gas-phase reaction MoOF3 + H2 → Mo(O)HF2 + HF by transition-state theory on ωB97M-V//PBE0-D3(BJ) (remark: not checked against measurements) => log10 k_eff (s⁻¹) per molecule at 100 Pa co-reactant pressure and 200 °C -6.9, log10 k_eff (s⁻¹) per molecule at 100 Pa co-reactant pressure and 300 °C -5.1, log10 k_eff (s⁻¹) per molecule at 100 Pa co-reactant pressure and 400 °C -3.8
the gas-phase reaction In(OtBu)3 + H2O → In(OH)(OtBu)2 + tBuOH by transition-state theory on PBE0-D3(BJ) (remark: not checked against measurements; the saddle lies below the separated products; the reactants first form a complex; the barrier from the reactants' complex may be much higher; at the collision or kT/h limit) => log10 k_eff (s⁻¹) per molecule at 100 Pa co-reactant pressure and 300 °C 6.9
the gas-phase reaction AsBr3 + NH3 → AsBr2(NH2) + HBr by transition-state theory on r2SCAN-D4//PBE0-D3(BJ) (remark: not checked against measurements; the saddle lies below the separated products; the barrier from the reactants' complex may be much higher) => log10 k_eff (s⁻¹) per molecule at 100 Pa co-reactant pressure and 200 °C -0.6, log10 k_eff (s⁻¹) per molecule at 100 Pa co-reactant pressure and 300 °C 0.0, log10 k_eff (s⁻¹) per molecule at 100 Pa co-reactant pressure and 400 °C 0.4
gas-phase reaction Sn(NEt2)4 + H2O → Sn(NEt2)3(OH) + HNEt2 by transition-state theory on ωB97M(2)//PBE0-D3(BJ) (remark: not checked against measurements; the barrier from the reactants' complex may be much higher) => log10 k_eff (s⁻¹) per molecule at 100 Pa co-reactant pressure and 200 °C 0.9, log10 k_eff (s⁻¹) per molecule at 100 Pa co-reactant pressure and 300 °C 1.1, log10 k_eff (s⁻¹) per molecule at 100 Pa co-reactant pressure and 400 °C 1.2
gas-phase reaction SiMe3(OEt) + NH3 → SiMe2(NH2)(OEt) + CH4 by transition-state theory on ωB97M-V//PBE0-D3(BJ) (remark: not checked against measurements; the barrier from the reactants' complex may be much higher) => log10 k_eff (s⁻¹) per molecule at 100 Pa co-reactant pressure and 200 °C -19.5, log10 k_eff (s⁻¹) per molecule at 100 Pa co-reactant pressure and 300 °C -15.7, log10 k_eff (s⁻¹) per molecule at 100 Pa co-reactant pressure and 400 °C -13.0
gas-phase reaction Zr(OtBu)4 + NH3 → Zr(NH2)(OtBu)3 + tBuOH by transition-state theory on r2SCAN-D4//PBE0-D3(BJ) (remark: not checked against measurements; the saddle lies below the separated products; the barrier from the reactants' complex may be much higher) => log10 k_eff (s⁻¹) per molecule at 100 Pa co-reactant pressure and 200 °C -3.7, log10 k_eff (s⁻¹) per molecule at 100 Pa co-reactant pressure and 300 °C -3.0, log10 k_eff (s⁻¹) per molecule at 100 Pa co-reactant pressure and 400 °C -2.6
gas-phase reaction Ga(OtBu)3 + H2O → Ga(OH)(OtBu)2 + tBuOH by transition-state theory on ωB97M(2)//PBE0-D3(BJ) (remark: not checked against measurements; the saddle lies below the separated products; the reactants first form a complex; the barrier from the reactants' complex may be much higher) => log10 k_eff (s⁻¹) per molecule at 100 Pa co-reactant pressure and 200 °C 5.5, log10 k_eff (s⁻¹) per molecule at 100 Pa co-reactant pressure and 300 °C 5.0, log10 k_eff (s⁻¹) per molecule at 100 Pa co-reactant pressure and 400 °C 4.7
gas-phase reaction Sn(dmap)2 + H2O → Sn(OH)(dmap) + Hdmap, dmap: 1-dimethylamino-2-propoxo by transition-state theory on ωB97M-V//PBE0-D3(BJ) (remark: not checked against measurements; the saddle lies below the separated products; the barrier from the reactants' complex may be much higher) => log10 k_eff (s⁻¹) per molecule at 100 Pa co-reactant pressure and 200 °C -1.9, log10 k_eff (s⁻¹) per molecule at 100 Pa co-reactant pressure and 300 °C -1.2, log10 k_eff (s⁻¹) per molecule at 100 Pa co-reactant pressure and 400 °C -0.7
gas-phase reaction AlCp3 + H2O → AlCp2(OH) + CpH by transition-state theory on CCSD(T)//PBE0-D3(BJ) (remark: not checked against measurements; the reactants first form a complex; the barrier from the reactants' complex may be much higher) => log10 k_eff (s⁻¹) per molecule at 100 Pa co-reactant pressure and 200 °C 4.4, log10 k_eff (s⁻¹) per molecule at 100 Pa co-reactant pressure and 300 °C 3.9, log10 k_eff (s⁻¹) per molecule at 100 Pa co-reactant pressure and 400 °C 3.5
the gas-phase reaction NbF5 + H2 → NbHF4 + HF by transition-state theory on r2SCAN-D4//PBE0-D3(BJ) (remark: not checked against measurements; the saddle lies below the separated products) => log10 k_eff (s⁻¹) per molecule at 100 Pa co-reactant pressure and 200 °C -11.4, log10 k_eff (s⁻¹) per molecule at 100 Pa co-reactant pressure and 300 °C -8.7, log10 k_eff (s⁻¹) per molecule at 100 Pa co-reactant pressure and 400 °C -6.8
gas-phase reaction TeI2 + NH3 → TeI(NH2) + HI by transition-state theory on ωB97M(2)//ωB97M-V (remark: not checked against measurements; the saddle lies below the separated products; the barrier from the reactants' complex may be much higher) => log10 k_eff (s⁻¹) per molecule at 100 Pa co-reactant pressure and 200 °C -5.9, log10 k_eff (s⁻¹) per molecule at 100 Pa co-reactant pressure and 300 °C -4.5, log10 k_eff (s⁻¹) per molecule at 100 Pa co-reactant pressure and 400 °C -3.5
the gas-phase reaction LaMe3 + NH3 → LaMe2(NH2) + CH4 by transition-state theory on CCSD(T)//PBE0-D3(BJ) (remark: not checked against measurements; the reactants first form a complex; the barrier from the reactants' complex may be much higher) => log10 k_eff (s⁻¹) per molecule at 100 Pa co-reactant pressure and 200 °C 6.8, log10 k_eff (s⁻¹) per molecule at 100 Pa co-reactant pressure and 300 °C 6.1, log10 k_eff (s⁻¹) per molecule at 100 Pa co-reactant pressure and 400 °C 5.6
the gas-phase reaction Sn(iPr)(NMe2)3 + NH3 → Sn(iPr)(NH2)(NMe2)2 + HNMe2 by transition-state theory on r2SCAN-D4//PBE0-D3(BJ) (remark: not checked against measurements; the barrier from the reactants' complex may be much higher) => log10 k_eff (s⁻¹) per molecule at 100 Pa co-reactant pressure and 200 °C -1.7, log10 k_eff (s⁻¹) per molecule at 100 Pa co-reactant pressure and 300 °C -0.9, log10 k_eff (s⁻¹) per molecule at 100 Pa co-reactant pressure and 400 °C -0.4
gas-phase reaction Co(EtCp)2 + HF → Co(EtCp)F + EtCpH by transition-state theory on ωB97M-V//PBE0-D3(BJ) (remark: not checked against measurements; a ground state's spin is unsure; the products need a change of spin; the barrier from the reactants' complex may be much higher) => log10 k_eff (s⁻¹) per molecule at 100 Pa co-reactant pressure and 200 °C -5.7, log10 k_eff (s⁻¹) per molecule at 100 Pa co-reactant pressure and 300 °C -4.2, log10 k_eff (s⁻¹) per molecule at 100 Pa co-reactant pressure and 400 °C -3.2
gas-phase reaction Sb(NEtMe)3 + NH3 → Sb(NH2)(NEtMe)2 + HNEtMe by transition-state theory on r2SCAN-D4//PBE0-D3(BJ) (remark: not checked against measurements; the barrier from the reactants' complex may be much higher) => log10 k_eff (s⁻¹) per molecule at 100 Pa co-reactant pressure and 200 °C -5.2, log10 k_eff (s⁻¹) per molecule at 100 Pa co-reactant pressure and 300 °C -3.9, log10 k_eff (s⁻¹) per molecule at 100 Pa co-reactant pressure and 400 °C -3.0
the gas-phase reaction SiMeCl3 + HF → SiMeFCl2 + HCl by transition-state theory on r2SCAN-D4//PBE0-D3(BJ) (remark: not checked against measurements; the barrier from the reactants' complex may be much higher) => log10 k_eff (s⁻¹) per molecule at 100 Pa co-reactant pressure and 200 °C -8.5, log10 k_eff (s⁻¹) per molecule at 100 Pa co-reactant pressure and 300 °C -6.6, log10 k_eff (s⁻¹) per molecule at 100 Pa co-reactant pressure and 400 °C -5.1